Simulation summary

Within HSE06+rVV10 on r²SCAN+rVV10 geometries, one Ca atom on free-standing monolayer 1T-HfSe2 with two Se vacancies, one in each face and as close as they can be (where it lands, in a periodic sheet of 46 atoms) (remark: the spin state depends on the k-mesh) is found to have a highest occupied level relative to vacuum on the atom side of -4.19 eV and a bottom empty electronic level, measured from the vacuum level on the side where the atom sits of -3.91 eV.
one In atom on free-standing pristine monolayer 1H-WSe2, at 6% biaxial tension (where it lands, in a periodic sheet of 81 atoms) was studied in HSE06+rVV10 on r²SCAN+rVV10 geometries (remark: the spin state depends on the k-mesh), where its highest occupied level relative to vacuum on the atom side equals -4.43 eV and its bottom empty electronic level, measured from the vacuum level on the side where the atom sits equals -4.15 eV.
Within HSE06+rVV10 on r²SCAN+rVV10 geometries, single lead adatom on suspended monolayer PtS2 (1T polytype) without defects (adsorption configuration, supercell of 48 atoms excluding the adatom) (remark: the spin state depends on the k-mesh) is found to have a highest occupied level relative to vacuum on the atom side of -4.84 eV and a bottom empty electronic level, measured from the vacuum level on the side where the atom sits of -4.04 eV.